DFT results

compound; space group; case; theory; work function φ [eV]; measured
Ca2Pd3Ge; R-3m; (01-12) surface, ending in half a plane of PdGe over Ca; r2SCAN; 3.5; -
Ta5S8(201); C2/m, #12; top layer Ta, then S; r2SCAN+rVV10; 4.8; -
ScRuPdGa(111); F-43m, #216; top layer Pd, then Ga; r2SCAN; 4.5; -
Hf2SnC MAX phase; P63/mmc; (10-11) surface, ending in Hf over C; r2SCAN; 3.6; -
Fe3Ir(001); P4/mmm, #123; top layer 2 Fe, then FeIr; r2SCAN; 3.5; -
Ti4VRh3(101); I4/mmm, #139; top layer a half-occupied layer of V, then Ti; r2SCAN; 3.6; -
TiAu4(101); I4/m, #87; top layer a half-occupied layer of Au, then Au and Au; r2SCAN; 4.8; -
LaMgNi4(110); F-43m, #216; top layer LaMgNi2, then 2 Ni; r2SCAN; 2.9; -
TiW3(110); P4/mmm, #123; top layer TiW, then 2 W; r2SCAN; 3.7; -
Fe4AlSi3(100); P4/mmm, #123; top layer Fe2AlSi, then Fe2Si2; r2SCAN; 4.9; -
Ti3IrPtIn3(0001); P-6, #174; top layer IrPtIn3, then 3 Ti; r2SCAN; 4.4; -
Y2Ir3Al(10-11); R-3m, #166; top layer a half-occupied layer of Ir, then Y; r2SCAN; 3.1; -
Ti3AlN(110); Pm-3m, #221; top layer 2 Ti, then TiAlN; r2SCAN; 3.4; -
filled skutterudite UFe4P12(310); -; top layer P, then 2 Fe; r2SCAN; 4.8; -
Mo2C (molybdenum hemicarbide); Pnnm, #58; (100) facet, top layer a half-occupied layer of C, then 2 Mo; r2SCAN; 5.1; Mo2C (phase not stated): work function = 4.74 eV
Cu7Si(111); Fm-3m, #225; top layer 4 Cu, then Cu3Si; r2SCAN; 5.0; -